DFT results

crystal  symmetry  method  result
Rb$_2$LiErCl$_6$  Fm$\bar{3}$m  r2SCAN+rVV10  Li–Cl nearest-neighbor distance 2.52 Å; Er–Cl nearest-neighbor distance 2.58 Å; Rb–Cl nearest-neighbor distance 3.61 Å
Rb$_4$AgCd$_3$F$_{12}$  Im$\bar{3}$m  HSE06 hybrid DFT  maximum magnitude of the atomic-sphere moment μ(Ag) 0.63 μB; maximum magnitude of the atomic-sphere moment μ(F) 0.10 μB
TiAg$_3$Zn$_{12}$  P4/mmm  r2SCAN meta-GGA  absorptive part of the interband relative permittivity at 0.5 eV 102; absorptive part of the interband relative permittivity at 0.75 eV 80; absorptive part of the interband relative permittivity at 1 eV 66; absorptive part of the interband relative permittivity at 1.25 eV 53; absorptive part of the interband relative permittivity at 1.5 eV 44; absorptive part of the interband relative permittivity at 2 eV 33
SrPdAl$_5$  P4/mmm  r2SCAN meta-GGA  electronic density of states at the Fermi level N(E$_F$) 0.26 per eV per atom
Pu$_2$BrCl$_8$  P$\bar{1}$  r2SCAN+rVV10  ⟨V$_{Bader}$⟩(Pu) 18.0 Å3; ⟨V$_{Bader}$⟩(Br) 30.7 Å3; ⟨V$_{Bader}$⟩(Cl) 30.7 Å3
Sn(PO4)F  Pnma  HSE06 hybrid DFT  calculated minimum direct band gap 4.98 eV; calculated electronic band gap E$_g$ with SOC included 4.97 eV; calculated E$_g$^dir (with SOC) 4.98 eV
MgZr$_2$Pd$_2$Zn$_2$  C2/m  r2SCAN meta-GGA  46 component of the elastic stiffness tensor in Voigt notation -9.1 GPa
TiFe$_2$Pt  P4/mmm  r2SCAN meta-GGA  formation energy from the elements -0.4 eV atom⁻¹
Na3Mg2FeO6  C2/m  r2SCAN+U  E_above_hull 0.0 meV/atom; volumetric mass density 3.63 g/cm^3
Hf$_3$Ga$_3$Al$_2$  Cmcm  r2SCAN meta-GGA  unscreened free-electron (Drude) plasma energy 2.80 eV; smallest eigenvalue of the unscreened plasma frequency tensor 2.57 eV; first (lowest) plasmon energy 16.64 eV; solar absorptance of an opaque sample 44 %; T$_{vis}$ of a 10 nm film 21 %; hyperbolic window width 0.00 eV
LiCrHfSe4  P2/m  r2SCAN meta-GGA  mean Cr spin magnetic moment including the spin polarization it induces 3 μB
Fe5RhPt4  Pmmm  r2SCAN meta-GGA  11 component of the elastic stiffness tensor in Voigt notation 376 GPa; 12 component of the elastic stiffness tensor in Voigt notation 177 GPa; 13 component of the elastic stiffness tensor in Voigt notation 87.7 GPa; 22 component of the elastic stiffness tensor in Voigt notation 318 GPa; 23 component of the elastic stiffness tensor in Voigt notation 174 GPa; 33 component of the elastic stiffness tensor in Voigt notation 378 GPa
C16H14N2S3  P-1  r2SCAN+rVV10  electron effective mass for density of states calculations 6.3 mₑ; effective density of states for electrons at room temperature 4e+20 per cm³; energy of the next conduction band above the lowest one 0.00 eV; effective mass of holes 12 mₑ; m$_{dh}$* 10 mₑ; valence band effective density of states N$_v$ at room temperature 8.1e+20 per cm³
Sc4TaRh5  P4/mmm  r2SCAN meta-GGA  mean atomic volume 16 Å3/atom
C$_{11}$H$_{11}$BrO$_2$S  P$\bar{1}$  r2SCAN+rVV10  E_above_hull 274 meV/atom; cohesive energy per atom 4.73 eV atom⁻¹; volumetric mass density 1.75 g/cm^3
YMnNiC$_2$  I$\bar{4}$m2  r2SCAN meta-GGA  absorptive part of the interband relative permittivity at 3 eV 8.2; absorptive part of the interband relative permittivity at 5 eV 9.1